Calculated properties

We ran HSE06 on hafnium niobium chromium nitride (HfNbCrN3) in C2/m (remark: not the ground state) and found that its electronic DOS in a window of about ±0.4 eV centered on the Fermi energy is 0.231 states/eV per atom, its electron spin polarization in an energy window around EF is 12.75 % and its largest local spin magnetic moment μ_spin is 3.095 μ_B.

We ran HSE06 on Cd5 S1 Se1 Te3 in Cm (+4.5% biaxial strain in the (001) plane) and found that its maximum first-shell bond length around cadmium is 2.901 angstrom and its ε⊥ (normal to the (001) plane) is -6.108 %.

When As2 Cs1 O7 V1 in C2 (+3% biaxial strain in the (010) plane) is calculated with PET-OMat-S (machine-learned potential), the strain energy per atom is 5.655 meV per atom and the mean in-plane normal stress in the tension-positive convention is 1.482 GPa.

When the U-Co-Ni-Sn compound UCo2Ni2Sn in Imm2 (+1.2% biaxial strain in the (100) plane) is calculated with PET-OMat-S (machine-learned potential), the cell volume per atom is 14.4 Å³/atom.

When ordered In0.5Sc0.5N in P-3m1 (on the lattice of GaScN2) is calculated with r2SCAN+rVV10, the hole eff. mass (directional harmonic avg.) is 0.864 m_0, the Hill shear modulus is 43.91 GPa, the Young's modulus E in the Hill approximation is 125.3 GPa, the c11 is 333.0 GPa and the c12 is 329.7 GPa.

We ran HSE06 on InSeS in P21/c and found that its lattice constant a is 5.456 angstrom, its lattice constant b is 8.707 angstrom, its lattice parameter c is 6.712 angstrom, its density is 4.708 g/cm³, its average nearest-neighbor distance ⟨dNN⟩ is 2.444 angstrom and its angle β between the conventional lattice vectors a and c is 92.10 deg.

When barium lanthanum magnesium sulfide (BaLa2MgS5) in I4/mcm (+1% uniaxial strain along [110]) is calculated with HSE06, the calculated smallest direct gap is 2.323 eV.

We ran MACE-MPA-0 (machine-learned potential) on the Sr-Ga-Bi compound Sr2Ga2Bi in Cmmm (remark: without LO-TO splitting) and found that its ω_max(Γ) is 216 cm⁻¹.

We ran PET-MAD-S 1.6 (machine-learned potential) on C2 Ge1 Se1 Ti4 in P-6m2 and found that its min. optical phonon freq. at Γ (imag. as negative) is 101.3 cm⁻¹.

We ran PBEsol on the Ba-Ru-Ni compound BaRu3Ni2 in P6/mmm (remark: without LO-TO splitting) and found that its ω_max(Γ) is 242 cm⁻¹.

When VO in P-62m (on the lattice of TiO) is calculated with LDA, the magnetic moment per atom is 0.37 μB/atom.

When calcium nickel silver arsenide (Ca2Ni4AgAs3) in P-4m2 is calculated with PBEsol, the bulk modulus B is 114 GPa.